Simulation summary

When Ti2Ta2C3 (C2/m) (on the lattice of Cr2Ta2C3) is calculated with r2SCAN, the lowest zone-centre optic mode frequency (negative when imaginary) is 141.2 cm⁻¹.
When Cd3Be3Se4Te2 (P3m1, #156) is calculated with HSE06, the theoretical E_gap is 1.2 eV.
We ran HSE06 on ZnAl2GeN4 (Pm, #6) and found that its theoretical lowest direct bandgap is 2.986 eV.
When ScVO4 (P2/c, #13) is calculated with PBEsol, the lowest zone-centre optic mode frequency (negative when imaginary) is 82.65 cm⁻¹, the average electronic part of the relative permittivity is 6.713 and the long-wavelength index of refraction (isotropic average) is 2.591.
We ran r2SCAN on Ir6Cd3Al2Ga (Cmmm) and found that its formation energy per atom is -0.4 eV/atom.
When Zn5S2Se2Te (R3m) is calculated with r2SCAN+D3(BJ), the lowest zone-centre optic mode frequency (negative when imaginary) is 35.67 cm⁻¹.
We ran LDA on CoNi3Cu2 (P3m1, #156) (remark: doubtful: it includes the strain energy of another functional's geometry) and found that its formation energy per atom is 0.0 eV/atom.
When NaLiCu2S2 (Imm2) is calculated with LDA, the electron effective mass m* is 0.12 m_e.
We ran r2SCAN on Y2VPO8 (I-4m2) and found that its hole effective mass (harmonic mean over directions) is 4.461 m_e.
When CaAg2Te2 (P-3m1, #164) is calculated with PET-OMAD-S+D3(BJ) (machine-learned potential), the VRH shear modulus G is 13.40 GPa, the E_Hill is 37.21 GPa, the elastic stiffness constant C11 is 83.23 GPa, the elastic stiffness constant C12 is 47.67 GPa, the elastic stiffness constant C13 is 40.64 GPa and the elastic stiffness constant C33 is 76.39 GPa.
When CaMgAgAuZn (C222_1, #20) is calculated with PET-OMAD-S (machine-learned potential), the volume per atom is 21 Å3/atom.
When InSbO3 (R3m, #160) is calculated with AM05, the theoretical lowest direct bandgap is 3.241 eV.